Benchmark for Lu2ZnS4 (Pnma)

### Band gap
| source | value | notes |
|---|---|---|
| r²SCAN | 2.70 eV | calculated |
| GW (G0W0 from r²SCAN) | 3.92 eV | calculated |
| HSE06 | 3.35 eV | calculated |
| DD-r²SCANH with spin-orbit coupling | 3.80 eV | calculated |
| expt. | 3.7 eV | olivine type |